When the reaction AlCl2(PH3)(g) → AlCl(PH3)(g) + Cl(g) is calculated with r2SCAN-D4//ωB97X-D3(BJ) (remark: not checked against measurements), the bond dissociation energy at 0 K is 3.79 eV.

When the gas-phase dissociation GePhCl3 → GeCl3 + Ph is calculated with ωB97M-V//ωB97X-D3(BJ) (remark: not checked against measurements), the bond dissociation energy at 0 K is 3.73 eV.

When NbF5(NH3) → NbF5 + NH3 (gas phase) is calculated with r2SCAN-D4//ωB97X-D3(BJ) (remark: not checked against measurements), the bond dissociation energy at 0 K is 1.16 eV.

When the gas-phase dissociation ZnH(iPr) → ZnH + iPr is calculated with ωB97M-V//ωB97X-D3(BJ) (remark: not checked against measurements), the bond dissociation energy at 0 K is 2.64 eV.

When the gas-phase dissociation Et2S2 → CH3CHSSCH2CH3 + H (parent molecule: diethyl disulfide) is calculated with CCSD(T)//ωB97X-D3(BJ) (remark: not checked against measurements), the bond dissociation energy at 0 K is 4.00 eV.

We ran ωB97M-V//ωB97X-D3(BJ) on the gas-phase dissociation As(CF3)2 → As(CF3) + CF3 (remark: not checked against measurements) and found that its bond dissociation energy at 0 K is 2.53 eV.

When C2H5 → CH3 + CH2 (gas phase) (parent molecule: ethyl radical) is calculated with CCSD(T)//ωB97X-D3(BJ) (remark: not checked against measurements), the bond dissociation energy at 0 K is 4.20 eV.

We ran r2SCAN-D4//ωB97X-D3(BJ) on the gas-phase dissociation CoCp(OH2) → CoCp + H2O (remark: not checked against measurements) and found that its bond dissociation energy at 0 K is 0.96 eV.

When the gas-phase dissociation Hf(NHMe)4 → Hf(NHMe)3 + NHMe is calculated with r2SCAN-D4//ωB97X-D3(BJ) (remark: not checked against measurements), the bond dissociation energy at 0 K is 4.01 eV.

We ran ωB97M-V//ωB97X-D3(BJ) on the gas-phase dissociation GeMe3(OSiH3) → GeMe2(OSiH3) + CH3 (remark: not checked against measurements) and found that its bond dissociation energy at 0 K is 3.44 eV.

We ran r2SCAN-D4//ωB97X-D3(BJ) on the reaction MnO(OH)(g) → Mn(OH)(g) + O(g) (remark: not checked against measurements) and found that its bond dissociation energy at 0 K is 4.45 eV.

When the reaction LaOF(g) → LaF(g) + O(g) is calculated with PBE0-D3(BJ)//ωB97X-D3(BJ) (remark: not checked against measurements), the bond dissociation energy at 0 K is 7.17 eV.